Simulation summary

With r2SCAN+U, we obtain for Fe2 O6 Te1 (P4$_2$/mnm) a 1D u$_{rms}$(Fe) at 298 K of 0.063 Å, a 1D u$_{rms}$(Te) at 298 K of 0.050 Å and a 1D u$_{rms}$(O) at 298 K of 0.072 Å.
With r²SCAN, we obtain for Al3 B4 La1 O12 (R32) a 1D u$_{rms}$(La) at 0 K of 0.033 Å, a 1D u$_{rms}$(Al) at 0 K of 0.043 Å, a 1D u$_{rms}$(B) at 0 K of 0.050 Å and a 1D u$_{rms}$(O) at 0 K of 0.052 Å.
Calculations on p-type transport in Cd2 S1 Te1 (R3m) with HSE06 + SOC yield a maximum S²σ/τ at 300 K of 4.9 ×10¹⁰ W/(m K² s), a maximum S²σ/τ at 600 K of 11 ×10¹⁰ W/(m K² s) and a maximum S²σ/τ at 900 K of 17 ×10¹⁰ W/(m K² s).
Calculations on Tl2CdGeTe4 (I-42m) (at 300 K) with r2SCAN+rVV10 yield a median v$_g$ (heat carriers, lowest-κ direction) of 0.75 km/s and a median relaxation time τ of the heat carriers in the most thermally resistive direction of 6.8 ps.